Computed values

- hydroxylated α-cristobalite SiO<sub>2</sub>(101) with 4.9 single silanols per nm², reaction O-SiH(NMe2)2* + H2O2 → O-Si(NMe2)2(OH)* + H2O (oxidant's insertion; following O-H* + SiH(NMe2)3 → O-SiH(NMe2)2* + HNMe2; the grafted Si is bonded to one O of the surface), 1.63 nm² slab cell: transition-state theory on HSE06-D3(BJ)//r2SCAN+rVV10 (remark: not checked against measurements) log10 of the rate of crossing the barrier in s⁻¹ (from the gas at 1 Torr, per free site, 100 °C) -5.7, log10 of the rate of crossing the barrier in s⁻¹ (from the gas at 1 Torr, per free site, 200 °C) -4.2, log10 of the rate of crossing the barrier in s⁻¹ (from the gas at 1 Torr, per free site, 300 °C) -3.1, log10 of the rate of crossing the barrier in s⁻¹ (from the gas at 1 Torr, per free site, 400 °C) -2.3, log10 of the rate constant of crossing the barrier in s⁻¹ (from the adsorbed state, 100 °C) -2.6, log10 of the rate constant of crossing the barrier in s⁻¹ (from the adsorbed state, 200 °C) 0.7
- Cl-terminated Si(100)-(2×1), one Cl per dimer atom, etch step (*Si)2(*SiCl)Si• + HBr(g) → (*Si)2(*SiCl)SiBr + H(g) (the dangling bond taking Br from HBr), lateral cell area of 1.18 nm²: transition-state theory on HSE06-D3(BJ)//r2SCAN+rVV10 with a CCSD(T) cluster correction (remark: this method missed its lab check on barriers; semilocal DFT tends to lower or remove radicals' barriers) log10 of the rate of crossing the barrier in s⁻¹ (from the gas at 1 Torr, per free site, 25 °C) -3.7, log10 of the rate of crossing the barrier in s⁻¹ (from the gas at 1 Torr, per free site, 250 °C) -0.4, log10 of the rate of crossing the barrier in s⁻¹ (from the gas at 1 Torr, per free site, 600 °C) 1.6, log10 of the rate constant of crossing the barrier in s⁻¹ (from the adsorbed state, 25 °C) 1.9, log10 of the rate constant of crossing the barrier in s⁻¹ (from the adsorbed state, 250 °C) 6.7, log10 of the rate constant of crossing the barrier in s⁻¹ (from the adsorbed state, 600 °C) 9.4